Calculated properties

## LaTaO2S2 (space group R-3m), on the lattice of ErTaO2S2
PBEsol results
average distance from each atom to its closest neighbor: 2.267 angstrom
average distance from the La site to its 8 nearest neighbors: 2.720 angstrom

## Cd2In3GaO8 (space group R-3m)
PBE results
remark: doubtful
reciprocal of the direction-averaged inverse hole effective mass: 1.583 mₑ

## YSc (space group P-6m2), +2.4% biaxial strain in the (0001) plane, other dimensions held
PBEsol results
density of states within about 0.2 eV of the Fermi energy: 1.970 states/eV per atom
Fermi velocity averaged over the Fermi surface: 2.418 10⁵ m/s
strain energy: 10.26 meV per atom
mean in-plane normal stress in the tension-positive convention: 2.624 GPa

## barium orthotitanate (Ba2TiO4) (space group I4/mmm), on the lattice of Ba2HfO4
PBEsol results
average distance from each atom to its closest neighbor: 2.233 angstrom
average distance from the Ti site to its 6 nearest neighbors: 2.037 angstrom

## MnGa2SiO6 (space group P-6m2)
PBEsol results
E_form: -1.83 eV/atom

## cubic aluminum fluoride, -1% biaxial strain in the (001) plane
PBEsol results
strain energy: 2.578 meV per atom
mean in-plane normal stress in the tension-positive convention: -3.617 GPa

## Sc2GaAlO6 (space group R3)
PBEsol results
low-frequency dielectric constant: 17.3

## Al2Nb (space group P6/mmm), on the lattice of Al2Mo
SevenNet-l3i5 (machine-learned potential) results
remark: without LO-TO splitting
highest optical phonon frequency at Γ: 437 cm^-1